First-principles data

BiRh2Ba3O9 in P-3m1, neutral interstitial carbon atom, 30-atom host supercell, chemical potentials taken from the elemental phases by optB88-vdW (remark: doubtful: it includes the strain energy of another functional's geometry) → formation energy -0.16 eV
AlMo2Ti3 in P4/mmm, neutral interstitial nitrogen atom, 24-atom host supercell, chemical potentials taken from the elemental phases by DFT-PBEsol → formation energy -2.04 eV
Cu5Pt2Rh in I4/mmm, neutral rhodium antisite on the copper site (next to 6 Cu, 4 Pt and 2 Rh), 32-atom host supercell, chemical potentials taken from the elemental phases by DFT-r2SCAN → formation energy 0.22 eV
Al2Cu3Ag in P3m1, neutral missing silver atom, 54-atom host supercell, chemical potentials taken from the elemental phases by GAM (remark: doubtful: it includes the strain energy of another functional's geometry) → formation energy 0.65 eV
GaPt6Ti in P4/mmm, neutral interstitial helium atom, 32-atom host supercell, chemical potentials taken from the elemental phases by DFT-HSE06 (remark: doubtful: it includes the strain energy of another functional's geometry) → formation energy 4.12 eV
Au2PdLa3Mg3 in P31m, neutral lanthanum antisite on the magnesium site, 54-atom host supercell, chemical potentials taken from the elemental phases by DFT-HSE06 (remark: doubtful: it includes the strain energy of another functional's geometry) → formation energy 0.66 eV
GaPt7Ca2Si3 in I-4m2, neutral missing platinum atom (site 2 of 4), 26-atom host supercell, chemical potentials taken from the elemental phases by PET-MAD-S 1.6 (machine-learned potential) → formation energy 2.57 eV
TiW2NbSe8 in P-6m2, neutral W vacancy, 36-atom cell, from the pure elements by r2SCAN+rVV10 → formation energy 5.01 eV
GaAg8 in I4/mmm, neutral interstitial hydrogen atom, 27-atom simulation cell, Ga-rich chemical potentials by r2SCAN+rVV10 → formation energy 0.72 eV
Ag2Pd4La in I4/mmm, neutral silver antisite on the palladium site, 28-atom host supercell, chemical potentials taken from the elemental phases by DFT-r2SCAN → formation energy 0.33 eV
Ir2Fe in P21/m, neutral interstitial oxygen atom, 24-atom simulation cell, Ir-rich chemical potentials by DFT-r2SCAN (remark: doubtful: it includes the strain energy of another functional's geometry) → formation energy 1.94 eV
MnTiF6 in R-3, neutral Ti vacancy, 32-atom cell, from the pure elements by DFT-r2SCAN (remark: doubtful) → formation energy 12.32 eV
Ge5Si11 in Cm, neutral missing germanium atom (site 2 of 5), 32-atom simulation cell, Ge-rich chemical potentials by DFT-PBEsol → formation energy 3.20 eV
Cu4AuGd in F-43m, neutral copper antisite on the gold site, 24-atom host supercell, chemical potentials taken from the elemental phases by PET-OMat-S (machine-learned potential) → formation energy 1.01 eV
Nb2FeS6, neutral missing sulfur atom (site 2 of 3) in a sheet, 27-atom host supercell, chemical potentials taken from the elemental phases by DFT-HSE06 (remark: doubtful: it includes the strain energy of another functional's geometry) → formation energy 1.99 eV
CsGeO6I in P312, neutral interstitial lithium atom, 27-atom host supercell, chemical potentials taken from the elemental phases by SevenNet-l3i5 (machine-learned potential) (remark: doubtful) → formation energy -2.88 eV
Sn2CdPb3S6 in P-1, neutral tin antisite on the lead site (site 1 of 2), 36-atom host supercell, chemical potentials taken from the elemental phases by PET-OMAD-S (machine-learned potential) → formation energy 0.20 eV
AgPt2Se3 in P-3m1, neutral silver antisite on the platinum site (6-fold site), 36-atom host supercell, chemical potentials taken from the elemental phases by r2SCAN+rVV10 (remark: doubtful: it includes the strain energy of another functional's geometry) → formation energy 1.03 eV
Mg3Pt12Ge in P4/mmm, neutral Pt-on-Mg antisite (site 1 of 2), 32-atom cell, from the pure elements by DFT-PBEsol → formation energy 2.26 eV
ZnPtBa in P63/mmc, neutral missing barium atom, 24-atom host supercell, chemical potentials taken from the elemental phases by DFT-PBEsol → formation energy 3.11 eV
Al2CuIr in Fm-3m, neutral missing aluminum atom, 32-atom host supercell, chemical potentials taken from the elemental phases by DFT-PBEsol (remark: doubtful) → formation energy 1.81 eV
MnLi2F5 in C2/c, neutral missing lithium atom, 32-atom host supercell, chemical potentials taken from the elemental phases by DFT-HSE06 → formation energy 5.08 eV
Au3Cu5Sn8 in P3m1, neutral Au vacancy (site 1 of 3), 48-atom cell, from the pure elements by DFT-HSE06 (remark: doubtful: it includes the strain energy of another functional's geometry) → formation energy 0.98 eV
In2AgAu9 in P4/mmm, neutral silver interstitial, 24-atom host supercell, chemical potentials taken from the elemental phases by SG4 (remark: doubtful: it includes the strain energy of another functional's geometry) → formation energy 3.14 eV